First-principles data

Formula  Symmetry  System  Method  Result
geversite (platinum diantimonide)  -  (001) biaxial strain, ε = -1.5%  PBEsol  lowest optical phonon at the zone centre (negative if imaginary) 73.92 cm⁻¹
TiNbAl  P63/mmc  -  OFR2  volume 16.4 Å³/atom